Simulation summary

| Formula | Space group | Theory | Remark | Result |
|---|---|---|---|---|
| hexagonal TbCuIn | P-62m, hexagonal | DFT-r2SCAN | metallic, and in good metals electrons carry most of the heat | bulk-to-shear modulus ratio 1.92; longitudinal wave speed cL 3.99 km s⁻¹; shear wave velocity 2.21 km s⁻¹; mean sound speed 2.47 km s⁻¹; Debye temperature TD 266 K; theoretical minimum κL 0.62 W m⁻¹ K⁻¹ |
| tetragonal Y2FeAgC | P4/mmm, tetragonal | DFT-r2SCAN | - | average Bader volume per Y atom 15.7 Å3; average Bader volume per Fe atom 17.7 Å3; average Bader volume per Ag atom 29.9 Å3; average Bader volume per C atom 14.8 Å3 |
| rhombohedral V3Fe4Ga | R-3m, rhombohedral | DFT-r2SCAN | - | spontaneous magnetization 0.57 T; spin polarisation at the Fermi level -6 % |
| trigonal Cs3Li2CeBr8 | P-3m1, trigonal | r2SCAN+U | - | energy separation to the next valence band of the same spin 0.22 eV; energy separation between the spin-up and spin-down valence-band maxima 0.22 eV |
| tetragonal Ir2CrAl | I4/mmm, tetragonal | DFT-r2SCAN | - | C11 408 GPa; C12 142 GPa; C13 204 GPa; C33 345 GPa; C44 167 GPa; C66 175 GPa |
| CsCl-type TbTl | - | DFT-r2SCAN | - | mean Bader charge on terbium atoms 1.33 e; mean Bader charge on thallium atoms -1.33 e |
| hexagonal BaGaSi | P63/mmc, hexagonal | DFT-r2SCAN | - | number of 5p electrons per barium atom in filled states 6.0; centroid of the occupied Ba 5p PDOS (EF = 0) -13.78 eV; number of 4s electrons per gallium atom in filled states 1.1; centroid of the occupied Ga 4s PDOS (EF = 0) -7.30 eV; number of 4p electrons per gallium atom in filled states 2.7; centroid of the occupied Ga 4p PDOS (EF = 0) -3.12 eV |
| La2Mg6In3 | P-62m | DFT-r2SCAN | - | atomic volume 26.9 Å3/atom |
| tetragonal Ag8Zn4Bi | I4/mmm, tetragonal | DFT-r2SCAN | - | width of the hyperbolic frequency range 0.00 eV; mean imaginary part of the interband dielectric function from 800 to 2500 nm 47 |
| Na4TaN3 | Ibca | DFT-r2SCAN | - | principal EFG component Vzz at the Ta site 8.36 ×10²¹ V/m²; (Vxx − Vyy)/Vzz at the Ta site 0.77; abs(CQ) for Ta 641 MHz; highest zero-field quadrupole resonance frequency of the Ta nuclei 129 MHz |
| GeO2 | C2221 | DFT-r2SCAN | - | distance between the nearest germanium and oxygen atoms 1.72 angstrom |
| Rb2NaLiSe2 | Ibam | DFT-HSE06 | - | computed smallest direct gap 3.22 eV; computed energy gap including spin-orbit interaction 3.03 eV; computed SOC-corrected minimum direct gap 3.10 eV |